Computed values

Ca2PdIn3 (11-2) [No. 8] was studied in DFT (r2SCAN), where its E_surf equals 0.78 J m-2.

Within the study of adsorption in HSE06 (starting from r2SCAN's structures), Ge3P4 (100) [No. 215] is found to have a HSE06 ΔE_ads(O) of 0.58 eV, a HSE06 ΔE_ads(S) of -0.16 eV and a HSE06 adsorption energy of O relative to that of S of 0.74 eV.

Within hybrid DFT (HSE06), Sr3Ga2O6 [No. 14] is found to have a computed band gap of 4.90 eV.

The v_Tm^{0} defect in Tm3Ru2Ga9 [No. 71] was studied in DFT (r2SCAN) (remark: 4f moments left out), where its vacancy-induced Δμ_tot equals 0.00 Bohr magnetons.

Within the study of doping limits (r2SCAN, against HSE06's band edges), CuAlTeS [No. 9] is found to have an n-type doping limit below the conduction band minimum of 1.351 eV and a p-type doping limit relative to the valence band maximum of -0.06 eV.

Within r2SCAN+rVV10, Y5InTe4 [I4/m] is found to have a formation energy per atom of -1.41 eV per atom.

Rh5CdGa4 [No. 123] was studied in DFT (r2SCAN), where its rigidity modulus equals 79 GPa and its modulus of elasticity in tension equals 209 GPa.

Cu7Zn4Ge [No. 1] was studied in DFT (r2SCAN), where its V/N equals 12.4 Å³ per atom.

Mg2WN3 [No. 15] was studied in DFT (r2SCAN), where its formation energy per atom equals -0.94 eV per atom.

Fe3Co3Si2 [R3m] was studied in DFT (r2SCAN), where its rigidity modulus equals 126 GPa and its modulus of elasticity in tension equals 322 GPa.

Within DFT (r2SCAN), Fe6CoSi [No. 123] is found to have a formation energy per atom of -0.15 eV per atom.

Within HSE06 with spin-orbit coupling where it matters, at 300 K, orthorhombic CaTa2O6 is found to have an electron density-of-states effective mass (HSE06) of 2.02 m_e.

Within DFT (r2SCAN), Sr3Bi2Se6 [No. 166] is found to have a magnetization M of 0.00 μB/atom.

Ca23ZnSn4O32 [No. 65] was studied in r2SCANh, where its computed band gap equals 4.66 eV.

Within DFT (r2SCAN), Ca3MgTe4 [R-3m] is found to have a computed band gap of 2.02 eV.

Within DFT (r2SCAN), V2Mo2O11 [No. 8] is found to have a magnetization M of 0.00 μB/atom.